DFT results

[DFT (r2SCAN)] gallium phosphide (GaP) (F-43m, #216), Ni interstitial at the P-core 90° Shockley partial dislocation, Burgers vector 1/6⟨112⟩, line along ⟨110⟩, glide plane (111), core structure: glide set, with the double-period reconstruction, one defect per 15.4 Å of line (remark: not checked against measurements; includes the potential of a charged line, which depends on the cell): transition level above the bulk valence band (0/-2, at the core) = 0.61 eV
[DFT (r2SCAN)] gallium arsenide (GaAs) (F-43m, #216), Au_Ga at the As core of the 30° Shockley partial dislocation, Burgers vector 1/6⟨112⟩, line along ⟨110⟩, glide plane (111), core structure: glide set, with its core atoms paired along the line, one defect per 16.0 Å of line (remark: not checked against measurements; includes the potential of a charged line, which depends on the cell): transition level above the bulk valence band (0/-1, at the core) = 0.44 eV
[DFT (r2SCAN)] silicon carbide (SiC) (F-43m, #216), O_C at the Si core of the 90° Shockley partial dislocation, Burgers vector 1/6⟨112⟩, line along ⟨110⟩, glide plane (111), core structure: glide set, with the double-period reconstruction, one defect per 12.3 Å of line (remark: not checked against measurements): transition level above the bulk valence band (+2/+1, at the core) = 1.15 eV, transition level above the bulk valence band (+1/0, at the core) = 1.24 eV, transition level above the bulk valence band (+2/+1, in the bulk) = 1.43 eV, transition level above the bulk valence band (+1/0, in the bulk) = 1.69 eV
[HSE06 on r2SCAN geometries] silicon (Si) (Fd-3m, #227), Ta interstitial at the perfect screw dislocation, Burgers vector 1/2⟨110⟩, line along ⟨110⟩, core structure: glide set, reconstructed with a double period, one defect per 15.4 Å of line (remark: not checked against measurements): transition level above the bulk valence band (0/-1, in the bulk) = 0.98 eV
[DFT (r2SCAN)] gallium antimonide (GaSb) (F-43m, #216), C_Sb at the Ga core of the 90° Shockley partial dislocation, Burgers vector 1/6⟨112⟩, line along ⟨110⟩, glide plane (111), core structure: glide set, with the double-period reconstruction, one defect per 17.3 Å of line (remark: not checked against measurements; includes the potential of a charged line, which depends on the cell): transition level above the bulk valence band (+1/-1, at the core) = 0.13 eV
[DFT (r2SCAN)] indium phosphide (InP) (F-43m, #216), Ni_In at the P core of the 90° Shockley partial dislocation, Burgers vector 1/6⟨112⟩, line along ⟨110⟩, glide plane (111), core structure: glide set, with the double-period reconstruction, one defect per 16.7 Å of line (remark: not checked against measurements; includes the potential of a charged line, which depends on the cell): transition level above the bulk valence band (-1/-2, at the core) = 0.83 eV
[DFT (r2SCAN)] germanium (Ge) (Fd-3m, #227), C interstitial at the perfect screw dislocation, Burgers vector 1/2⟨110⟩, line along ⟨110⟩, core structure: glide set, reconstructed with a double period, one defect per 16.1 Å of line (remark: not checked against measurements): transition level above the bulk valence band (+1/0, in the bulk) = 0.17 eV
[HSE06 on r2SCAN geometries] AlN (P63mc), H on N's site at the threading screw (c-type) dislocation, Burgers vector [0001], line along [0001], lowest core structure found, one defect per 10.0 Å of line (remark: not checked against measurements): transition level above the bulk valence band (0/-1, in the bulk) = 4.75 eV, transition level above the bulk valence band (-1/-2, in the bulk) = 5.24 eV